Crystal & Case & Functional & Remark & Result \\
\hline
H-covered Si(111) & reaction PH3(g) + H* → PH2* + H2(g) (exchange with a surface group; the two bonds swap partners) at a surface Si atom, 1.15 nm² cell & transition-state theory on HSE06-D3(BJ)//r²SCAN+rVV10 & not checked against measurements & log₁₀ of the rate of crossing the barrier from the gas, per free site, in s⁻¹, at p = 1 Torr and T = 400 °C -11.1; log₁₀ of the rate of crossing the barrier from the gas, per free site, in s⁻¹, at p = 1 Torr and T = 600 °C -7.8; log₁₀ of the rate of crossing the barrier from the gas, per free site, in s⁻¹, at p = 1 Torr and T = 800 °C -5.6; log₁₀ of the rate of crossing the barrier from the gas, per free site, in s⁻¹, at p = 1 Torr and T = 1000 °C -4.1 \\
hydroxylated α-cristobalite SiO$_{2}$(101) with 4.9 single silanols per nm² & reaction O-WF5* + GeH4 → O-WHF4* + GeH3F (ligand swap with a co-reactant; following O-H* + WF6 → O-WF5* + HF; the grafted W is bonded to one O of the surface), 1.63 nm² simulation cell & transition-state theory on ωB97M-V//r²SCAN+rVV10 & not checked against measurements; the products lie above the transition state & log₁₀ of the rate of crossing the barrier from the gas, per free site, in s⁻¹, at p = 1 Torr and T = 100 °C -13.9; log₁₀ of the rate of crossing the barrier from the gas, per free site, in s⁻¹, at p = 1 Torr and T = 200 °C -10.6; log₁₀ of the rate of crossing the barrier from the gas, per free site, in s⁻¹, at p = 1 Torr and T = 300 °C -8.5; log₁₀ of the rate of crossing the barrier from the gas, per free site, in s⁻¹, at p = 1 Torr and T = 400 °C -6.9; log10 k (s⁻¹) for barrier crossing from the adsorbed state, 100 °C -7.8; log10 k (s⁻¹) for barrier crossing from the adsorbed state, 200 °C -3.9 \\
Si(001)-(2×1):Cl & reaction AsH3(g) + Cl* → AsH2* + HCl(g) (exchange with a surface group; the two bonds swap partners) at a surface Ge atom next to Ge, 2.36 nm² simulation cell & transition-state theory on rev-vdW-DF2//r²SCAN+rVV10 & not checked against measurements & log₁₀ of the rate of crossing the barrier from the gas, per free site, in s⁻¹, at p = 1 Torr and T = 400 °C -3.1; log₁₀ of the rate of crossing the barrier from the gas, per free site, in s⁻¹, at p = 1 Torr and T = 600 °C -1.8; log₁₀ of the rate of crossing the barrier from the gas, per free site, in s⁻¹, at p = 1 Torr and T = 800 °C -1.0; log₁₀ of the rate of crossing the barrier from the gas, per free site, in s⁻¹, at p = 1 Torr and T = 1000 °C -0.3 \\